Computed values

bare (110)-oriented In0.5Ga0.5As substrate, etch step HBr(g) → Br (on 1 In) + H (on 1 As) (HBr splitting its H-Br bond, starting over In and As), computational cell spanning 1.46 nm² in the surface plane
functional: r2SCAN+rVV10
remark: the alloy is an ordered stand-in
zero-point contribution to the adsorption energy of the reactant: 0.03 eV
ZPE correction to the reaction energy (separated reactants → product): 0.06 eV

low-cristobalite SiO2(101) carrying 4.9 single (Q³) SiOH groups per 100 Å², reaction O-AlMeCl* + H → O-AlMe* + HCl (ligand's removal by a hydrogen atom; following O-H* + AlMe2Cl → O-AlMeCl* + CH4; the grafted Al is bonded to one O and one OH of the surface), calculated in a cell of 1.63 square nanometers
functional: r2SCAN+rVV10
remark: no other adsorption site was searched
zero-point vibrational energy (ZPVE) correction to the adsorption energy prior to reaction: 0.03 eV

hydroxylated Al2O3(0001) of the α phase, with 15.3 bridging OH groups per nm², reaction O-H* + BEt3 → O-BEt2* + C2H6 (first ligand exchange), calculated in a cell of 1.37 square nanometers
functional: r2SCAN+rVV10
zero-point vibrational energy (ZPVE) correction to the adsorption energy prior to reaction: 0.00 eV

Si(100)-(2×1) slab fully Cl-capped at the dimers, one Cl per dimer atom, etch step (*Si)2(*SiCl)SnCl + Cl(g) → Sn-Cl-Si, with the radical bridging the two atoms whose bond has parted (Cl• breaking the Sn-Si back bond, from the Sn side; Sn in place of the reacting Si atom), simulation cell with a 1.18 nm² cross-section parallel to the surface
functional: r2SCAN+rVV10
remark: without the halogen atom's spin-orbit coupling
zero-point energy contribution to the adsorption energy prior to reaction: 0.01 eV

LaF3(0001) slab, ligand transfer F* + BCl3 → Cl* + BFCl2, which hands Cl to a top La atom (originally bonded to 9 F; already with 2 Cl in place of as many F), simulation cell with a 1.33 nm² cross-section parallel to the surface
functional: r2SCAN+rVV10
remark: other bonds change too
zero-point energy contribution to the adsorption energy prior to reaction: 0.04 eV
ZPE correction to the reaction energy (separated reactants → separated products): 0.03 eV

unfunctionalized a-InGaZnO4, reaction SiH2Cl2 → SiH2Cl* + Cl* (dissociative adsorption), calculated in a cell of 1.16 square nanometers
functional: r2SCAN+rVV10
remark: one patch of a glass that a learned potential made
zero-point vibrational energy (ZPVE) correction to the adsorption energy prior to reaction: 0.04 eV

InAs (110) surface, no adsorbates, etch step *InBr + Br2(g) → *InBr-Br + Br (on 1 As), where Br is shared with In (Br2 splitting its Br-Br bond; once the site has reacted with 1 Br2), simulation cell with a 1.57 nm² cross-section parallel to the surface
functional: r2SCAN+rVV10
zero-point energy contribution to the adsorption energy prior to reaction: 0.02 eV

bare AlN(10-10) facet, reaction TiCl4 → TiCl3* + Cl* (dissociative adsorption), cell cross-section 0.93 nm² parallel to the surface
functional: r2SCAN+rVV10
remark: other bonds change too; that state lies past the path's highest saddle
ZPE contribution to the adsorption energy of the precursor state before reaction: 0.01 eV

fluorinated wurtzite ZnO(10-10), with 11.9 F per nm², ligand transfer F* + SnCl2 → Cl* + SnFCl, which hands Cl to a top Zn atom (originally bonded to 4 F and 1 O), 1.34 nm² cell
functional: r2SCAN+rVV10
remark: the surface is metastable, as it has a lower form
zero-point energy contribution to the adsorption energy prior to reaction: 0.02 eV
ZPE correction to the reaction energy (separated reactants → separated products): 0.00 eV

ScF3(100) at its fivefold site, ligand transfer F* + AlCl(CH3)2 → Cl* + AlF(CH3)2, which hands Cl to a top Sc atom (originally bonded to 5 F; already with 1 Cl in place of as many F), 1.62 nm² cell
functional: r2SCAN+rVV10
zero-point energy contribution to the adsorption energy prior to reaction: 0.01 eV

Ge(111) capped by a monolayer of H, one on each topmost Ge, etch step (*Ge)3Ge(NH2) + HCl(g) → (*Ge)2GeCl(NH2) + *GeH (HCl breaking the Ge-Ge back bond), simulation cell with a 1.25 nm² cross-section parallel to the surface
functional: r2SCAN+rVV10
remark: a proton is already shared or passed in the adsorbed state
zero-point energy contribution to the adsorption energy prior to reaction: 0.16 eV

bare Ti(0001) surface, reaction WCl5 → WCl4* + Cl* (dissociative adsorption), cell cross-section 1.19 nm² parallel to the surface
functional: r2SCAN+rVV10
remark: may bind too weakly, as it quenches the slab's magnetism in r2SCAN+rVV10; r2SCAN+rVV10's magnetism here may be an artefact
ZPE contribution to the adsorption energy of the precursor state before reaction: 0.03 eV